Calculated properties

crystal & case & functional & remark & ΔE_diss(0 K) [eV] \\
\hline
reaction FeOBr2⁺(g, rearranged) → FeBr2(g) + O⁺(g) & - & ωB97M-V//ωB97X-D3(BJ) & not checked against measurements; unsure, as CCSD(T) disagrees; the double hybrid and the other functionals disagree & 6.28 \\
gas-phase dissociation TaCl5(NMe3)⁺ (in loosely held pieces) → TaCl4(NMe3)⁺ + Cl & - & ωB97M-V//ωB97X-D3(BJ) & not checked against measurements & 1.61 \\
the gas-phase dissociation InF3(SMe2)⁺ (in loosely held pieces) → InF3 + Me2S⁺ & - & ωB97M-V//ωB97X-D3(BJ) & not checked against measurements & 0.49 \\
bond cleavage in gaseous Si(SiH3)F2⁻ yielding Si(SiH3)F⁻ and a neutral F atom & - & ωB97M-V//ωB97X-D3(BJ) & not checked against measurements & 6.11 \\
gas-phase reaction PdOCl⁻ → PdO + Cl⁻ & - & ωB97M-V//ωB97X-D3(BJ) & not checked against measurements & 2.57 \\
bond cleavage in isolated BBr2(SH)⁻ giving BBr2⁻ + SH & - & ωB97M-V//ωB97X-D3(BJ) & not checked against measurements & 3.27 \\
gas-phase dissociation C2F5CH=CH2⁺ → CH2CHCF2CF2 + F⁺ & parent molecule: 3,3,4,4,4-pentafluoro-1-butene & ωB97M-V//ωB97X-D3(BJ) & not checked against measurements & 12.01 \\
Os + I⁺ dissociation channel of gas-phase OsI⁺ & - & ωB97M-V//ωB97X-D3(BJ) & not checked against measurements; includes a large, rough spin-orbit shift & 4.40 \\